Calculated properties

When Zr2BBr2 (R-3m, rhombohedral) is calculated with r2SCAN+rVV10, the E_form is -1.35 eV per atom. When Zr5Pb3Sb (P6_3/mcm, hexagonal) is calculated with GGA-PBEsol, the total magnetic moment per atom is 0.00 μ_B/atom. When ZrGa3 (I4/mmm, tetragonal) is calculated with r²SCAN, the lowest principal value of ρe-ph at 300 K from the r2SCAN functional is 13.50 uOhm cm, the ratio of the largest to the smallest principal resistivity calculated with r2SCAN is 1.07, the phonon-limited resistivity at 77 K from the Ziman formula (r2SCAN) is 2.28 uOhm cm, the r2SCAN phonon-limited TCR at 300 K is 0.36 % per K, the Drude momentum relaxation time at T = 300 K calculated with r²SCAN is 12.9 fs and the unscreened plasma frequency ωp from the r²SCAN functional is 5.25 eV. When ZnGeP2O7 (P3, trigonal) is calculated with r²SCAN, the volumetric mass density is 2.92 g/cm3, the formation energy ΔEcp relative to the most competing phases is 84 meV/atom and the cohesive energy Ec is 4.91 eV per atom. When LuRh7 (Fm-3m) (wavelength: 633, thickness: 10) is calculated with GGA-PBEsol, the lowest plasma energy ħω_p over all polarisations is 6.72 eV, the spectral reflectance at 633 nm is 80 %, the localised surface plasmon Q factor (−ε1/ε2) for 633 nm light is 1.16, the CIELAB L* is 90, the CIE a* is 1 and the color coordinate b* is 4. We ran r2SCAN+rVV10 on BaCrS2 (P4/nmm, tetragonal) and found that its maximum magnetic moment on an individual atom is 3.28 μ_B, its magnetization is 0.00 T and its E(lowest non-FM order) − E(FM) is -4 meV per magnetic atom. When LiTi2S4 (C2/m, monoclinic) is calculated with GGA-PBEsol, the ξ_clean is 1599 nm, the λ⟨ω²⟩ is 244 meV², the London magnetic penetration depth of the defect-free crystal is 73 nm and the ωln is 20.1 meV. When hexagonal BaCl2 is calculated with r2SCAN, of the electrons alone, at long wavelengths, the optical birefringence is 0.021 and the n is 1.767. As measured, BaCl2 (monoclinic) has a refractive index of 1.736 (at 589 nm). We ran r²SCAN on SrZrN2 (R-3m, rhombohedral) and found that its E_form is -1.56 eV per atom. We ran GGA-PBEsol on PtAlO2 (R-3m, rhombohedral) and found that its 300 K nanowire resistivity for a square cross section 8 nm on a side is 9.6 uOhm cm. We ran r²SCAN on Ga2Te3 (Cc, monoclinic) and found that its theoretical Kane energy at the minimum direct band gap is 2.78 eV. When BaNiSn2Sb (I4mm, tetragonal) is calculated with r²SCAN, the volumetric mass density is 7.11 g/cm3, the formation energy ΔEcp relative to the most competing phases is 45 meV/atom, the cohesive energy Ec is 3.66 eV per atom and the DOS at EF is 0.22 per eV per atom.